Calculated properties

At the DFT (PBE) level, ordered CuMnAs₀.₅Sb₀.₅ (space group P4mm, #99) shows a DOS near EF (about ±0.2 eV) of 0.357 states/eV per atom, a degree of spin polarisation around EF of -2.25 % and a maximum spin magnetic moment on a single atom of 3.233 μ_B.